Simulation summary

Calculations on ordered Mg0.6Zn0.4 (100) (Immm) (t_film = 6.6 Å) with PET-OMat-S (machine-learned potential) yield a surface energy of 0.72 J/m².
With HSE, we obtain for a Cd atom occupying a Zn lattice site (Cd_Zn) in stannite copper zinc germanium selenide (substitution level 1/4) a theoretical widest gap near the Fermi level of 0.887 eV and a theoretical gap between filled and empty levels of 0.887 eV. As measured, undoped Cu2ZnGeSe4 (phase not stated) has a band gap of 1.6 eV (direct).
With r²SCAN, we obtain for Pt8Ge (100) (I4/mmm) (t_film = 8.3 Å) a surface energy of 1.63 J/m².
With HSE, we obtain for a (100)-oriented slab of K2NaScF6 (~12 Å thick) an electron affinity of 1.33 eV.
With HISS, we obtain for BaHfSe3 (001) (Cmcm) (t_film = 13.0 Å) an ionization energy of 5.25 eV.
With LAK, we obtain for MgYCo2Cu2 (Imm2) a density of states within about 0.4 eV of the Fermi level of 0.624 states/eV per atom, a spin polarisation near the Fermi level of -25.50 % and a largest spin moment on one atom of 1.639 μB.
With HSE12s, we obtain for a (001) slab of NaCuF3 (sodium copper trifluoride) (Pnma) (t_film = 10.7 Å) (remark: doubtful: it includes the strain energy of another functional's geometry) a surface energy of 0.39 J/m².
Calculations on Rb2NaZrOF5 (100) (I4mm) (t_film = 12.3 Å) with GGA-PBEsol yield a theoretical smallest direct gap of 4.526 eV.
With rVV10, we obtain for a 2D sheet of Na2ZrCl6 (sodium hexachlorozirconate) (R-3) (N = 2 layers) a hole mass (harmonic mean over directions) of 4.769 m_e.
Calculations on a Si atom occupying a Bi lattice site (Si_Bi) in Sr2ZnNBi (P2_1/m) (substitution level 1/6) with r²SCAN yield a lattice constant a of 7.190 Å, a lattice constant b of 4.152 Å, a lattice constant c of 8.986 Å, a mean distance from the doped site to its 2 nearest neighbours of 2.406 Å and a change in volume per atom of -1.869 %.
Calculations on Ag2SnSTe2 (100) (Cmc2_1) (t_film = 19.9 Å) with TASK yield an electron affinity of 4.25 eV.
With PBEsol+DMFT, we obtain for a Fe atom occupying a Mn lattice site (Fe_Mn) in CaMnC2O6 (R-3) (substitution level 1/4) a largest lasting moment of a d shell in the paramagnet of 4.851 μB and a largest instantaneous moment of a d shell of 4.867 μB.
With GGA-PBEsol, we obtain for Cr2Al3 (001) (P4_132) (t_film = 12.9 Å) (remark: doubtful) a magnetic moment of 0.03 μB per atom.
Calculations on the (11-20) surface of LaIrAl2 (R3m) (4.4 Å film) with HISS+SOC (remark: doubtful: it includes the strain energy of another functional's geometry) yield a surface energy of 1.42 J/m².
Calculations on CdHg5S2Te4 (P3m1) with N12-SX yield a theoretical gap between filled and empty levels of 0.000 eV.
With r²SCAN, we obtain for V substituting for Ta (site 3 of 4) in Ta4NbN5 (Cm) (1 in 12) a lattice constant a of 12.55 Å, a lattice constant b of 2.929 Å, a lattice constant c of 5.828 Å, a mean distance from the doped site to its 6 nearest neighbours of 2.200 Å and a change in volume per atom of -1.196 %.